Calculated properties

crystal, system, method, remark, result
α-cristobalite SiO2(101) with 4.9 single silanols per nm², "etch step (*O)SiF3 + H2S(g) → *OH + SiF3(SH)(g) (H2S breaking the last Si-O back bond; once the site has reacted with 2 HF), 1.63 nm² cell", RPBE//r²SCAN+rVV10, not checked against measurements, reactant adsorption energy (negative if bound) -0.17 eV; overall reaction energy (isolated reactants to isolated products) 0.33 eV; net energy change from separated reactants to separated products at the best site located 0.28 eV; relative energy of the adsorbed product state (separated reactants = 0) 0.45 eV; energy required to desorb the volatile reaction product -0.11 eV
otherwise H-passivated Si(001)-2×1 surface with rebonded SB steps, "reaction GeH3SiH3(g) → GeH2SiH3* + H* (dissociative adsorption) at two neighbouring rebonded atoms at a step's foot (bare Si and bare Si), 4.73 nm² supercell", r²SCAN+rVV10, not checked against measurements, adsorption energy before reaction (negative if bound) -0.45 eV; reaction energy from separated reactants to product -2.73 eV